Within an independent-particle absorption spectrum with spin-orbit coupling (r²SCAN, with HSE06's shift), monoclinic AlWO$_{4}$ (No. 12) (gap: HSE06, wavelength: 589, thickness: 500) is found to have a calculated absorption onset offset E$_{onset}$ − E$_{g}$ including SOC of 0.07 eV, a refractive index n at 589 nm (with SOC) of 2.43 and a birefringence Δn at 589 nm including spin-orbit coupling of 0.542.